- orthorhombic As4Cs2SnZn3 (C222): r²SCAN+rVV10 Fermi-level DOS including spin-orbit effects 0.02 per eV per atom
- rhombohedral AgLaO2 (R-3m): r2SCAN meta-GGA calculated band-gap energy 3.31 eV
- FrHgPuSe3 (Cmcm): HSE06 hybrid DFT calculated band-gap energy 1.73 eV
- orthorhombic Sc4Se3Te (Pmmm): r2SCAN meta-GGA NN Sc–Se separation 2.64 Å, NN Sc–Te separation 2.80 Å
- tetragonal PuSbSn2 (P4/mmm): r²SCAN+rVV10 plasma frequency ωp 4.76 eV, rms electron group velocity at EF 5.94 ×10⁵ m/s, ρλ 15.0 ×10⁻¹⁶ Ω m², minimum plasma energy ħω_p 4.73 eV, ħω_p (max) 4.83 eV, resistivity–mean free path product along the best axis 14.7 ×10⁻¹⁶ Ω m²
- NbIrSe4 (Cm): r²SCAN+rVV10 energy above the convex hull 10 meV/atom, cohesive energy (E_coh) 4.94 eV per atom, density 7.60 g/cm^3, spin-orbit-corrected formation energy per atom -0.742 eV per atom
- orthorhombic LaPt4Zn (Cmmm): r2SCAN meta-GGA number of 3d electrons per zinc atom in filled states 10, band center ε_3d − EF of occupied Zn states -7.23 eV
- trigonal Bi2FrNa2Rb3 (P3m1): r²SCAN+rVV10 hole effective mass mh* in the (001) plane 2.3 m_0, hole mass parallel to the c-axis 2.7 m_0
- tetragonal BiTeY (I4/mmm): r²SCAN+rVV10 free-carrier plasma energy without interband screening 4.90 eV, smallest principal value of unscreened ħω_p 0.58 eV, lowest volume plasmon energy Ep 15.28 eV, solar-weighted absorptance of an optically thick sample 48 %, VLT (10 nm film) 41 %, hyperbolic bandwidth 1.31 eV
- cubic Ge6Rh7Zr4 (Im-3m): r2SCAN meta-GGA Bader partial charge averaged over Zr sites 1.76 e, Bader partial charge averaged over Rh sites -0.82 e, Bader partial charge averaged over Ge sites -0.22 e
- tetragonal Fe2Hf3Mn (P4/mmm): r2SCAN meta-GGA (remark: metallic, and in good metals electrons carry most of the heat) ratio of bulk to shear moduli (K/G) 1.70, longitudinal wave speed cL 4.18 km s⁻¹, shear-wave speed cs 2.40 km s⁻¹, average sound speed v_avg 2.67 km s⁻¹, θD 315 K, theoretical minimum κL 0.79 W/(m K)
- Sc6HfS8 (Fm-3m): r2SCAN meta-GGA free-carrier plasma energy without interband screening 4.57 eV, lowest volume plasmon energy Ep 2.44 eV, spectral width of the transmission window above the plasmon 0.59 eV, −Re(ε)/Im(ε) at a wavelength of 633 nm 1.6, solar-weighted absorptance of an optically thick sample 39 %, VLT (10 nm film) 83 %